Simulation summary

Formula & Symmetry & System & Method & Remark & Result \\
\hline
Mo$_2$N & I4$_1$/amd, No. 141 & randomly distributed substitutional O on N sites, 6.2 per 100 lattice sites, or 19% of the N sites & LDA on PBEsol geometries & the perfect host distorts too; even the perfect host changes shape in PBEsol, so it may not keep this structure & density of states at the Fermi level 0.68 states/(eV atom) \\
NiAl & Pm$\bar{3}$m, No. 221 & unsupported Ø 0.61 nm nanowire with [110] axial orientation, made, 10 atoms per repeat, as Al5Ni5 & RPBE on rescaled r2SCAN geometries & functionals differ widely on its moments; its moments gain little, and may vanish with more k-points & density of states at the Fermi level 0.989 states/(eV atom) \\
FeSi$_2$ & P4/mmm, No. 123 & randomly distributed substitutional Fe on Si sites, 6.2 per 100 lattice sites, or 9% of the Si sites, begun with parallel moments & PBEsol & - & density of states at the Fermi level 0.43 states/(eV atom) \\
Ir & Fm$\bar{3}$m, No. 225 & unsupported Ø 0.45 nm nanowire with [110] axial orientation, made, 3 atoms per repeat & RPBE on rescaled r2SCAN geometries & the relaxation wasn't fully converged; functionals differ widely on its moments & density of states at the Fermi level 2.43 states/(eV atom) \\
PtAl & P2$_1$3, No. 198 & unsupported Ø 0.95 nm nanowire with [110] axial orientation, made, 34 atoms per repeat, as Al17Pt17 & PBEsol + non-self-consistent spin-orbit coupling on rescaled r2SCAN geometries & partly reconstructed from the ideal cut & density of states at the Fermi level 0.280 states/(eV atom) \\
Rh$_{65}$N$_{35}$ in amorphous form & - & melt-quenched & r2SCAN on PBEsol geometries & some light atoms bonded to each other; partly a metal with trapped N2 molecules; not fully relaxed; a learned potential made the glass & density of states at the Fermi level 0.70 states/(eV atom) \\
RhSi & Pnma, No. 62 & randomly distributed substitutional Si on Rh sites, 12.0 per 100 lattice sites, or 24% of the Rh sites & r2SCAN on PBEsol geometries & a cell changed shape, which a film might not allow & density of states at the Fermi level 0.25 states/(eV atom) \\
CoSi & P2$_1$3, No. 198 & freestanding 0.66-nm-thick (100)-oriented thin film, 12 atomic layers, both faces Co/Si-terminated and cut 0.87 Å above the next Co/Si layer & PBEsol on rescaled r2SCAN geometries & functionals differ widely on its moments & density of states at the Fermi level 0.795 states/(eV atom) \\
TiSi2 & Fddd & free-standing 0.64 nm thick (001) film, with a the shortest axis and c the longest, 3 atomic layers, with 5.1 O atoms/nm² adsorbed in an ordered layer on the top face & PBEsol on rescaled r2SCAN geometries & - & density of states at the Fermi level (per atom of the conductor) 0.480 states/(eV atom) \\
IrAl & Pm$\bar{3}$m, No. 221 & unsupported Ø 1.33 nm nanowire with [111] axial orientation, made, 54 atoms per repeat, as Al27Ir27 & RPBE on rescaled r2SCAN geometries & functionals differ widely on its moments; its moments gain little, and may vanish with more k-points & density of states at the Fermi level 0.661 states/(eV atom) \\
Nb & Im-3m & free-standing 0.83 nm diameter [110] nanowire, 14 atoms per repeat & r2SCAN & magnetic here, unlike the bulk, perhaps spuriously; functionals differ widely on its moments & density of states at the Fermi level 0.721 states/(eV atom) \\
RuAl & Pm$\bar{3}$m, No. 221 & freestanding 1.12-nm-thick (111)-oriented thin film, 13 atomic layers, both faces Al-terminated, with 6.5 N atoms/nm² adsorbed in an ordered layer on the top face & RPBE on rescaled r2SCAN geometries & - & density of states at the Fermi level (per atom of the conductor) 0.854 states/(eV atom) \\
CoAl & Pm-3m & free-standing 2.4 nm thick (110) film, 12 atomic layers & RPBE on rescaled PBEsol geometries & - & density of states at the Fermi level 0.410 states/(eV atom) \\
W & Im$\bar{3}$m, No. 229 & randomly distributed substitutional Al on W sites, 6.0 per 100 lattice sites & PBEsol & - & density of states at the Fermi level 0.42 states/(eV atom) \\
Mo$_3$Al & Pm$\bar{3}$n, No. 223 & freestanding 0.68-nm-thick (100)-oriented thin film, 5 atomic layers, both faces Al/Mo-terminated & RPBE on rescaled r2SCAN geometries & functionals differ widely on its moments & density of states at the Fermi level 0.772 states/(eV atom) \\
NiSi & Pnma, No. 62 & unsupported Ø 0.8 nm nanowire with [010] axial orientation, made, 14 atoms per repeat, as Ni7Si7 & PBEsol on rescaled r2SCAN geometries & partly reconstructed from the ideal cut; functionals differ widely on its moments; its moments gain little, and may vanish with more k-points & density of states at the Fermi level 0.679 states/(eV atom) \\